- a regular Si-O bond near the interface of amorphous La2O3 on amorphous SiO2, 2.7 Å into the amorphous SiO2 from interface 1, total charge 0, reaction: Si-O + a free H atom → Si• + H-O: r²SCAN (remark: one path at one site in one model; an end point may not be fully relaxed; may include a change elsewhere in the stack; not checked against measurements) energy of the final state relative to the neutral site alone and a free H atom -0.11 eV
- bare TiN (100) substrate, C atom (in C9H24HfN3; bonded to 3 H and N; one of 3 alike) of the adsorbed product of the step Hf(NEtMe)4 → Hf(NEtMe)3* + NEtMe*, coverage 0.86 per nm²: r2SCAN on r2SCAN+rVV10 geometries (remark: the product may have lower forms) ground-state Bader charge of C 0.31 e, spread of the C 1s initial-state shifts across like atoms (highest minus lowest) 0.29 eV